- gaseous Ti(OH)4, name: tetrahydroxotitanium: G0W0@ωB97X-D3(BJ)//ωB97X-D3(BJ) (remark: not checked against measurements) electron binding energy of occupied level 1, numbered downward from the highest with degenerate levels taken together 11.6 eV, electron binding energy of occupied level 2, numbered downward from the highest with degenerate levels taken together 12.3 eV, electron binding energy of occupied level 3, numbered downward from the highest with degenerate levels taken together 12.7 eV, electron binding energy of occupied level 4, numbered downward from the highest with degenerate levels taken together 13.0 eV, electron binding energy of occupied level 5, numbered downward from the highest with degenerate levels taken together 16.7 eV, electron binding energy of occupied level 6, numbered downward from the highest with degenerate levels taken together 30.3 eV
- gaseous MeN=CH2, name: N-methylmethanimine: G0W0@ωB97X-D3(BJ)//ωB97X-D3(BJ) electron binding energy of occupied level 1, numbered downward from the highest with degenerate levels taken together 10.1 eV, electron binding energy of occupied level 2, numbered downward from the highest with degenerate levels taken together 11.5 eV, electron binding energy of occupied level 3, numbered downward from the highest with degenerate levels taken together 13.8 eV, electron binding energy of occupied level 4, numbered downward from the highest with degenerate levels taken together 15.3 eV, electron binding energy of occupied level 5, numbered downward from the highest with degenerate levels taken together 16.0 eV, electron binding energy of occupied level 6, numbered downward from the highest with degenerate levels taken together 16.6 eV
- gaseous SnCl3(NH2), name: amidotrichlorotin: G0W0@ωB97X-D3(BJ)//ωB97X-D3(BJ) electron binding energy of occupied level 1, numbered downward from the highest with degenerate levels taken together 11.0 eV
- gaseous CdI2, name: cadmium diiodide: G0W0@ωB97X-D3(BJ)//ωB97X-D3(BJ) electron binding energy of occupied level 1, numbered downward from the highest with degenerate levels taken together 9.8 eV